{"formula": "InGaP2", "sg": "P3m1", "case": "+1.5% biaxial strain in the (0001) plane", "xc": "HSE06 hybrid DFT", "calculated smallest direct gap [eV]": 1.308, "experiment": "unstrained Ga0.5In0.5P (alloy, F-43m): band gap 1.85 eV (direct)"}
{"formula": "hexagonal AlNbCN", "sg": "P-6m2", "xc": "r2SCAN meta-GGA", "volume [Å³/atom]": 10.0}
{"formula": "rhombohedral Bi2SSe2", "sg": "R3m", "xc": "rev-vdW-DF2", "formation energy [eV/atom]": -0.41}
{"formula": "orthorhombic Ca2Pt2Hg", "sg": "Immm", "xc": "HSE06 hybrid DFT", "lowest optical phonon at the zone centre (negative if imaginary) [cm⁻¹]": 55.70}
{"formula": "rhombohedral Nb2Ru5", "sg": "R-3m", "xc": "PET-OMAD-S (machine-learned potential)", "remark": "without LO-TO splitting", "highest zone-center phonon [cm-1]": 220}
{"formula": "MnFe6Ge", "sg": "P-6m2", "case": "+3.6% uniaxial strain along [11-20], other dimensions held", "xc": "GGA-PBEsol", "remark": "doubtful", "spin polarisation near the Fermi level [%]": 14.43, "largest spin moment on one atom [μB]": 2.700, "energy relative to the unstrained cell [meV/atom]": 10.12, "uniaxial stress, positive in tension [GPa]": 7.931}
{"formula": "AlBiS", "sg": "Cmc21", "case": "-2% biaxial strain in the (001) plane", "xc": "GGA-PBEsol", "volume [Å³/atom]": 26.0}
{"formula": "antiperovskite Ca3SnO", "sg": "Pm-3m", "case": "at 1 gigapascals", "xc": "HSE06 hybrid DFT", "calculated band gap [eV]": 0.42}
{"formula": "GaAl3P2Sb2", "sg": "Cm", "xc": "HSE06 hybrid DFT", "lattice constant a [Å]": 13.69, "lattice constant b [Å]": 4.105, "lattice constant c [Å]": 7.106, "density [g/cm³]": 3.851, "mean distance to the nearest neighbour [Å]": 2.447, "β of the conventional cell [°]": 99.99}
{"formula": "monoclinic La4CuO7", "sg": "C2/m", "case": "at 5 gigapascals", "xc": "PET-OMat-S (machine-learned potential)", "volume [Å³/atom]": 14.7}
{"formula": "Ag9Al5Si", "sg": "R3", "xc": "r2SCAN meta-GGA", "density [g/cm³]": 7.053, "mean distance to the nearest neighbour [Å]": 2.617, "lattice constant a [Å]": 7.577, "lattice constant c [Å]": 16.11, "mean distance from the Si site to its 11 nearest neighbours [Å]": 2.777}
{"formula": "tetragonal NbF4", "sg": "I4/mmm", "case": "+2% isotropic strain within the (001) plane", "xc": "r²SCAN+D3(BJ)", "remark": "doubtful: the average over energy may be far from the value at the Fermi level itself, and can even change the other way", "density of states within about 0.2 eV of the Fermi level [states/eV per atom]": 0.357}